First-principles data

Task: estimate the HSEsol result for SrPd₄Ag in F4̄3m, cubic.
Answer: N(E) within ~0.4 eV of EF 0.459 states/eV per atom

Q: What does GGA-PBEsol give for Pb_{Al} in Ga₄AlAsSb₄ in R3m, rhombohedral (sublattice concentration 1/4)?
A: The N(E) within ~0.4 eV of EF is 0.112 states/eV per atom.

Q: What does r2SCAN meta-GGA give for In₃AlPSb₃ in R3m, rhombohedral?
A: The N(E) within ~0.4 eV of EF is 0.051 states/eV per atom.

Q: What does GGA-PBEsol give for neutral Y_{Sc} in Y₃Sc₂ in R3̄m, rhombohedral (35-atom supercell)?
A: The N(E) within ~0.4 eV of EF is 1.574 states/eV per atom.

Task: estimate the GGA-PBEsol result for FeNiGa2 in P4/mmm.
Answer: N(E) within ~0.4 eV of EF 0.565 states/eV per atom

Task: estimate the GGA-PBEsol result for Ga_{Al} in Sc₂ZnAl₂ in P4/mbm, tetragonal (sublattice concentration 1/16).
Answer: N(E) within ~0.4 eV of EF 0.533 states/eV per atom

Task: estimate the optPBE-vdW result for RhPd₁₄Ag in Amm2, orthorhombic.
Answer: N(E) within ~0.4 eV of EF 1.699 states/eV per atom and maximum atom-resolved spin moment 0.000 Bohr magnetons

Task: estimate the HSE06 hybrid DFT result for neutral Heᵢ in PdNiGe in P4/nmm, tetragonal (24-atom supercell).
Answer: N(E) within ~0.4 eV of EF 0.155 states/eV per atom

Task: estimate the SCAN+rVV10 result for Pt7Cu in Fm-3m.
Answer: N(E) within ~0.4 eV of EF 1.069 states/eV per atom

Task: estimate the r2SCAN meta-GGA result for Sr2Cu4Ga3Sn in P-4m2.
Answer: N(E) within ~0.4 eV of EF 0.417 states/eV per atom

Task: estimate the HSE06 hybrid DFT result for Au_{Ni} in Ca₃PtPd₂Ni₆ in C2/m, monoclinic (sublattice concentration 1/18).
Answer: N(E) within ~0.4 eV of EF 0.277 states/eV per atom, spin polarization P close to the Fermi level -22.63 %, total magnetization of the cell 9.509 Bohr magnetons and maximum atom-resolved spin moment 0.789 Bohr magnetons

Task: estimate the GAM result for Li_{Au} (site 2 of 3) in Pd₂Au₅Zn in Pbam, orthorhombic (doped with 10% lithium).
Answer: N(E) within ~0.4 eV of EF 0.257 states/eV per atom